[DFT-r2SCAN] SnGe4C in No. 119, +0.75% biaxial strain in the (001) plane: strain energy Es = 0.890 meV per atom, average in-plane normal stress (+ tensile, − compressive) = 1.008 GPa
[PET-OMAD-S (machine-learned potential)] B2 barium telluride, -1.5% biaxial strain in the (001) plane: strain energy Es = 4.529 meV per atom, average in-plane normal stress (+ tensile, − compressive) = -1.349 GPa
[DFT (LDA)] wurtzite InAs in P63mc, +2% uniaxial strain along [11-20], other dimensions held: strain energy Es = 3.261 meV per atom, stress along the uniaxial loading direction (positive for tension) = 1.878 GPa
[DFT-PBEsol] pseudocubic Si3P4 in P-43m, -1.5% biaxial strain in the (110) plane: strain energy Es = 4.619 meV per atom, average in-plane normal stress (+ tensile, − compressive) = -2.713 GPa
[DFT-r2SCAN] ordered Mg0.5Cd0.5S in No. 160, +0.75% biaxial strain in the (0001) plane: strain energy Es = 0.756 meV per atom, average in-plane normal stress (+ tensile, − compressive) = 0.784 GPa
[DFT (LDA)] In2GaP2As in No. 119, +3% biaxial strain in the (001) plane, other dimensions held: strain energy Es = 19.70 meV per atom, average in-plane normal stress (+ tensile, − compressive) = 4.071 GPa
[MACE-MPA-0 (machine-learned potential)] BeZnS2 in No. 160, +0.8% biaxial strain in the (0001) plane: strain energy Es = 1.123 meV per atom, average in-plane normal stress (+ tensile, − compressive) = 1.283 GPa
[PET-OMAD-S (machine-learned potential)] stannite-type Cu2HgGeS4, -0.5% biaxial strain in the (110) plane: strain energy Es = 0.368 meV per atom, average in-plane normal stress (+ tensile, − compressive) = -0.617 GPa